DFT results

## KHg2PdF8 (space group P-1)
r2SCAN meta-GGA results
field gradient Vzz (K): 1.92 ×10²¹ V/m²
field gradient's asymmetry (K): 0.39
quadrupole coupling size (K): 2.80 MHz
highest NQR line (K): 1.43 MHz

## BaPt2ZnGa (space group I-4m2, No. 119)
r2SCAN meta-GGA results
field gradient Vzz (Ba): 4.42 ×10²¹ V/m²
field gradient's asymmetry (Ba): 0.00
quadrupole coupling size (Ba): 25.2 MHz
highest NQR line (Ba): 12.6 MHz
field gradient Vzz (Zn): 2.09 ×10²¹ V/m²
field gradient's asymmetry (Zn): 0.00